| formula | symmetry | system | method | result | experimental value |
|---|---|---|---|---|---|
| NiMoO₄ (nickel(II) molybdate) | #63 | (110) face, 9.4 Å film | optB88-vdW | largest spin moment on one atom 1.635 μB | - |
| WO3 | P4/nmm | Te substituting for W, 1 in 8 | DD-r²SCANH | calculated widest gap near the Fermi level 2.319 eV; calculated gap between filled and empty levels 2.319 eV | undoped WO3 (P21/c): band gap = 2.7 eV (indirect) |